At the DFT (r2SCAN) level, WIr<sub>4</sub>Pb (I4/mmm) shows a mean surface energy of the equilibrium shape of 0.70 J/m², a share of the equilibrium shape on its main form of face of 78 %, a flatness of the equilibrium shape of 7.34, an elongation of the equilibrium shape of 1, a sphericity of the equilibrium shape of 0.53 and a formation energy of a 5 nm particle of 0.048 eV per atom.
According to DFT (r2SCAN), the (110) surface of Zr6GeSb (P-4) has a work function of 3.4 eV.
At the DFT (r2SCAN) level, Rb<sub>2</sub>Ba<sub>3</sub>Cr<sub>3</sub>Re<sub>2</sub>O<sub>20</sub> (I-4) shows a formation energy of -2.3 eV/atom.
According to DFT (r2SCAN), Ba7ZnIr8F48 (P1) (remark: the magnetic order is undecided) has a magnetic moment of 0.1 μB/atom.
At the hybrid DFT (HSE06) level, Ca<sub>3</sub>MgCdO<sub>5</sub> (Cm) shows a least vertical distance from the electrons' band to the next, near its edge, in HSE06, up to 5 eV of 2.67 eV.
At the r²SCAN+rVV10 level, tetragonal LaBiOS<sub>2</sub> shows a formation energy of -2.0 eV/atom.
At the DFT (r2SCAN) level, the (105) surface of Ti6Ru3ZnAl2 (I4/mmm) shows a surface energy of 2.0 J/m2.
At the DFT (r2SCAN) level, Fe<sub>5</sub>Pd (P6/mmm) shows a density of 7.94 g/cm³, an energy above competing phases of 387 meV/atom, a cohesive energy of 4.22 eV/atom and a states at Fermi level of 0.89 per eV per atom.